Simulation summary

CaZn2O3 (P3m1)
functional: SevenNet-0 (machine-learned potential)
Voigt–Reuss–Hill shear modulus: 21.65 GPa
polycrystalline Young's modulus (Hill): 60.68 GPa
single-crystal elastic constant C11: 139.5 GPa
single-crystal elastic constant C12: 84.11 GPa
single-crystal elastic constant C13: 78.94 GPa
single-crystal elastic constant C33: 160.2 GPa

211 MAX phase V2AlC, biaxial ε_∥ = +1%, (0001) plane
functional: PBE
mean density of states in a window of roughly ±0.2 eV centred on E_F: 0.586 states/eV per atom
strain-induced change in total energy: 2.351 meV atom⁻¹
average in-plane stress (tensile positive): 3.280 GPa

Mg2ZnO3 (Immm), -1% biaxial strain in the (010) plane
functional: WC
calculated smallest valence-to-conduction band gap at the same k-point: 3.315 eV

Ni2GeSi (Pmn21), biaxial ε_∥ = +3%, (001) plane
functional: PBE
mean density of states in a window of roughly ±0.2 eV centred on E_F: 0.282 states/eV per atom
average in-plane stress (tensile positive): 5.830 GPa